Computed values

At the SevenNet-l3i5 (machine-learned potential) level, AlGaNP (space group P3m1) shows a C44 of 41.88 GPa, a VRH Poisson's ratio of 0.322, a Vickers hardness (empirical model) of 6.174 GPa, an isotropic aggregate V_P of 6.402 km s⁻¹, a polycrystalline transverse sound velocity of 3.280 km s⁻¹ and a θ_D from elastic constants of 438.9 K.
At the PET-OMat-S+D3(BJ) (machine-learned potential) level, BaNa4As2 (space group R-3m) shows a C44 of 16.36 GPa, a VRH Poisson's ratio of 0.228, an isotropic aggregate V_P of 3.993 km s⁻¹, a polycrystalline transverse sound velocity of 2.371 km s⁻¹ and a θ_D from elastic constants of 263.6 K.
At the PET-OMat-S (machine-learned potential) level, HfNbMo6 (space group P4/mmm) shows a C44 of 65.80 GPa, a VRH Poisson's ratio of 0.337, an isotropic aggregate V_P of 5.507 km s⁻¹, a polycrystalline transverse sound velocity of 2.732 km s⁻¹ and a θ_D from elastic constants of 358.1 K.
At the DFT-PBEsol level, SnRhSr (space group P4/nmm) shows a C44 of 23.41 GPa, a Drude plasma energy ħω_p averaged over directions of 3.411 eV, an ω_p (basal plane) of 3.463 eV, a bare c-axis plasma frequency ω_p,c of 3.304 eV, a ⟨ρλ⟩ (orientational average) of 18.61 10⁻¹⁶ Ω m² and a ρλ perpendicular to the c-axis of 17.39 10⁻¹⁶ Ω m².
According to DFT-PBEsol, Pd2YAl (space group P4/mmm) has a C44 of 49.90 GPa, a Drude plasma energy ħω_p averaged over directions of 5.897 eV, an ω_p (basal plane) of 5.872 eV, a bare c-axis plasma frequency ω_p,c of 5.946 eV, a ⟨ρλ⟩ (orientational average) of 9.714 10⁻¹⁶ Ω m² and a ρλ perpendicular to the c-axis of 9.761 10⁻¹⁶ Ω m².
At the PET-MAD-S 1.6 (machine-learned potential) level, CuZnBaSi (space group R3m) shows a C44 of 28.06 GPa, a VRH Poisson's ratio of 0.239, an isotropic aggregate V_P of 4.419 km s⁻¹, a polycrystalline transverse sound velocity of 2.587 km s⁻¹ and a θ_D from elastic constants of 304.4 K.
According to MACE-MPA-0 (machine-learned potential), Mo3TiC2N2 (space group P-3m1) has a C44 of 76.59 GPa, a VRH Poisson's ratio of 0.349, an isotropic aggregate V_P of 7.914 km s⁻¹, a polycrystalline transverse sound velocity of 3.808 km s⁻¹ and a θ_D from elastic constants of 584.8 K.
At the DFT-PBEsol level, AgEuTeF (space group P4/nmm) shows a C44 of 28.26 GPa, a largest on-site spin moment of 6.765 μ_B, a VRH Poisson's ratio of 0.316, an isotropic aggregate V_P of 3.320 km s⁻¹, a polycrystalline transverse sound velocity of 1.724 km s⁻¹ and a θ_D from elastic constants of 207.8 K.
At the PET-OMat-S (machine-learned potential) level, Nb3BeTa2 (space group R-3m) shows a C44 of 47.31 GPa, a VRH Poisson's ratio of 0.379, an isotropic aggregate V_P of 4.578 km s⁻¹, a polycrystalline transverse sound velocity of 2.021 km s⁻¹ and a θ_D from elastic constants of 263.5 K.
According to SevenNet-l3i5 (machine-learned potential), GaCo2Mg3 (space group P4/mmm) has a C44 of 35.70 GPa, a VRH Poisson's ratio of 0.353, an isotropic aggregate V_P of 4.558 km s⁻¹, a polycrystalline transverse sound velocity of 2.170 km s⁻¹ and a θ_D from elastic constants of 286.9 K.
At the PET-OMAD-S (machine-learned potential) level, Rb2K2BeP2 (space group R-3m) shows a C44 of 2.31 GPa, a maximum phonon frequency at Γ (simulation cell) of 859.2 1/cm, a VRH Poisson's ratio of 0.350, an isotropic aggregate V_P of 3.271 km s⁻¹, a polycrystalline transverse sound velocity of 1.570 km s⁻¹ and a θ_D from elastic constants of 163.4 K.
According to MACE-MPA-0 (machine-learned potential), Zn2Hg2MgSe5 (space group I-4m2) has a C44 of 24.79 GPa, a VRH Poisson's ratio of 0.335, an isotropic aggregate V_P of 3.455 km s⁻¹, a polycrystalline transverse sound velocity of 1.722 km s⁻¹ and a θ_D from elastic constants of 191.4 K.